amorphous SiO2 with 4.1 OH per nm², etch step (*O)3SiF + H2O(g) + H2O(g) → (*O)2SiF(OH) + *OH + H2O(g) (H2O breaking the Si-O back bond, with a second H2O as the proton's relay), at the Si that starts bonded to F at 1.58, O at 1.60, O at 1.61 and O at 1.63 Å, whose 1.61 Å bond breaks, 1.45 nm² cell
functional: rev-vdW-DF2//r2SCAN+rVV10
remark: r2SCAN+rVV10 missed its lab check on barriers; a higher saddle may lie on the way; one patch of a glass that a learned potential made; one site of one small amorphous model; other bonds change too; the reference surface relaxed to a lower form; the surface is metastable, as it has a lower form
Ea (from the adsorbed state): 0.77 eV
ΔETS vs. isolated reactants: -0.40 eV
reverse barrier height measured from the adsorbed product state: 1.42 eV

H-terminated Si(100)-(2×1), one H per surface dimer atom, reaction Si-H* + GeCl4 → Si-GeCl3* + HCl, 1.18 nm² surface unit cell
functional: optB88-vdW//r2SCAN+rVV10
remark: r2SCAN+rVV10 missed its lab check on barriers; other bonds change too
activation barrier relative to the adsorbed state: 1.49 eV
saddle-point energy relative to the isolated reactants: 1.04 eV